First-principles data

1. hexagonal GaN, In_Ga–Cd_Ga complex, charge 0, spin 1/2, about Cs symmetry, nucleus: Ga with 4 N at 1.94 to 1.95 Å, 4.36 Å from the atom with the most spin, mean of 2 alike: HSE06 (remark: the isotropic part lacks core polarization) principal value of A(⁶⁹Ga) closest to zero -9.28 MHz, intermediate-magnitude principal value of the ⁶⁹Ga hyperfine tensor -11.3 MHz, gallium-69 hyperfine parameter along the principal axis of strongest coupling -11.6 MHz
2. β-Ga₂O₃, Ta_Ga, charge +1, spin 1/2, on the Ga site with 6 O at a mean 2.00 Å, about Cs symmetry, nucleus: Ga with 4 O at 1.83 to 1.85 Å, 3.34 Å from the atom with the most spin, mean of 2 alike: HSE06 (remark: sensitive to the k-mesh; rough, as it's sensitive to the k-mesh; the isotropic part lacks core polarization) principal value of A(⁶⁹Ga) closest to zero 54.6 MHz, intermediate-magnitude principal value of the ⁶⁹Ga hyperfine tensor 55.2 MHz, gallium-69 hyperfine parameter along the principal axis of strongest coupling 61.1 MHz
3. zinc-blende GaAs (F-43m), Ga on As's site next to Ga on As's site, charge -1, spin 1/2, about C1 symmetry, nucleus: Ga with 3 As at 2.45 to 2.53 Å and 1 Ga at 2.54 Å, 2.54 Å from the atom with the most spin: HSE06 (remark: sensitive to the k-mesh; rough, as it's sensitive to the k-mesh; the isotropic part lacks core polarization) principal value of A(⁶⁹Ga) closest to zero 93.1 MHz, intermediate-magnitude principal value of the ⁶⁹Ga hyperfine tensor 96.3 MHz, gallium-69 hyperfine parameter along the principal axis of strongest coupling 133 MHz